| Crystal | Case | Theory | Zero-phonon line energy E_ZPL for capture of a hole by the defect with charge -2 [eV] | Franck-Condon shift d_FC for capture of a hole by a center of charge -2 [eV] | Mean phonon energy E_ph for capture of a hole by the -2 charge state [meV] | Lower-bound Huang-Rhys factor for capture of a hole by the defect with charge -2 | Classical activation barrier to radiationless hole capture at a centre of charge -2 [eV] | Emission maximum assuming radiative hole capture by a center of charge -2 [eV] |
|---|---|---|---|---|---|---|---|---|
| cubic perovskite SrSiO3 | O self-interstitial | r2SCAN with HSE06 band edges | 3.93 | 2.66 | 29 | 92.7 | 0.15 | 1.26 |